Task: estimate the HSE06 result for a Cr(Si) center in In2Si2O7 (indium disilicate) [Fd-3m] (1 out of 8).
Answer: substitution energy E_sub 2.94 eV

Task: estimate the PBEsol result for a Ge(Ga) center in Ti4GaSn intermetallic [P-6m2] (1 out of 6).
Answer: substitution energy E_sub -0.50 eV

Q: What does PBEsol give for Cd substituting for Ti in D019 Ti3In [P63/mmc] (1 in 18)?
A: The substitution energy E_sub is 0.50 eV.

Q: What does PBEsol give for a Si(Ga) center (site 1 of 6) in Ga2NP [Cm] (1 out of 12)?
A: The substitution energy E_sub is 0.33 eV.

Task: estimate the WC result for a La(Sr) center (next to 2 Mg and 5 Zn) in Sr4MgZn3 intermetallic [Pmm2] (1 out of 16) (remark: doubtful: it includes the strain energy of another functional's geometry).
Answer: substitution energy E_sub 0.13 eV

Q: What does vdW-DF3-opt1 give for a Se(Sb) center (site 2 of 8) in indium gallium aluminum antimonide InGa4Al3Sb8 [Cm] (1 out of 24) (remark: doubtful: it includes the strain energy of another functional's geometry)?
A: The substitution energy E_sub is -0.59 eV.

Q: What does MACE-MPA-0 (machine-learned potential) give for a Ga(Si) center (site 3 of 3) in strontium palladium zinc silicide Sr2Pd3ZnSi4 [C222] (1 out of 12)?
A: The substitution energy E_sub is -0.06 eV.

Task: estimate the r2SCAN result for a Sb(Se) center (site 5 of 6) in Rb2ZnP2Se6 [P-1] (1 out of 24).
Answer: substitution energy E_sub 1.81 eV